First-principles data

DFT-r2SCAN run on LiNd6O4(BO3)3F2 (C2/c) finished: density = 5.81 g/cc, E_compound − E_competing phases = -8 meV/atom
DFT-r2SCAN run on tetrataenite (FeNi) finished: density = 8.52 g/cc, E_compound − E_competing phases = -8 meV/atom, cohesive energy (E_coh) = 4.76 eV/atom, density of states at the Fermi energy = 0.61 per eV per atom [experimental value: FeNi (tetrataenite, P4/mmm): density 8.28 g/cm³]
DFT-r2SCAN run on Zn₂Mn₂Nb₂O₉ (P3̄c1) finished: density = 5.60 g/cc, E_compound − E_competing phases = 20 meV/atom, cohesive energy (E_coh) = 5.52 eV/atom
DFT-r2SCAN run on rock-salt thulium nitride finished: density = 11.11 g/cc, E_compound − E_competing phases = -362 meV/atom [experimental value: density 10.84 g/cm³ (cubic, theoretical density)]
rev-vdW-DF2 run on C₂F₆ (hexafluoroethane) (C2/m) finished: density = 2.25 g/cc, E_compound − E_competing phases = 61 meV/atom
DFT-r2SCAN run on ZrGeTe3 (Pnma) finished: density = 5.40 g/cc, E_compound − E_competing phases = 43 meV/atom, cohesive energy (E_coh) = 3.91 eV/atom
DFT-PBEsol run on B20 RhSn finished: density = 10.91 g/cc, E_compound − E_competing phases = -46 meV/atom, density of states at the Fermi energy = 0.23 per eV per atom
DFT-r2SCAN run on YCuS₂ (Pnma) finished: density = 4.34 g/cc, E_compound − E_competing phases = -8 meV/atom, cohesive energy (E_coh) = 5.08 eV/atom